First-principles data

Substitutional bromine on the sulfur site in greenockite (cadmium(II) sulfide) (25% Br doping) was studied in HSE06 hybrid DFT, where its calculated widest gap in the density of states around EF equals 0.843 eV and its calculated occupied-unoccupied gap equals 0.000 eV. Experimentally, undoped CdS (greenockite, P63mc) has a band gap of 2.4 eV.

A sheet of GeBi2Te4 [R-3m] (2L) was studied in rev-vdW-DF2, where its cleavage energy Ecl equals 0.33 J/m^2.